Simulation summary

hybrid DFT (HSE06) gives CsNaTlBr3 (P2_1/m) a calculated band gap of 4.35 eV.

hybrid DFT (HSE06) gives Mg3ReN4 (Pmn2_1) a calculated band gap of 0.95 eV.

hybrid DFT (HSE06) predicts that C14H13N5O5 (P-1) has a calculated band gap of 2.57 eV.

hybrid DFT (HSE06) gives C11H13N5O6 (P-1) a calculated band gap of 3.16 eV.

hybrid DFT (HSE06) gives Li2GaMoF8 (Cmmm) a calculated band gap of 3.72 eV.

hybrid DFT (HSE06) gives C12H14CuN4O5 (C2) a calculated band gap of 3.40 eV.

hybrid DFT (HSE06) predicts that C2H6N6 (P2_1/c) has a calculated band gap of 5.27 eV.

hybrid DFT (HSE06) predicts that Sr8La3Ru3O21 (P1) has a calculated band gap of 0.88 eV.

DFT (r2SCAN) predicts that Sc4CoRh2Zn (R-3m) has a calculated band gap of 0.00 eV.

hybrid DFT (HSE06) gives C24H16Cu4N30 (P-1) a calculated band gap of 1.99 eV.

GW (G0W0 from r2SCAN) gives Sc2WO6 (P321) a calculated band gap of 4.84 eV.

hybrid DFT (HSE06) predicts that Ni2Ru3Ir6 (P-1) has a calculated band gap of 0.00 eV.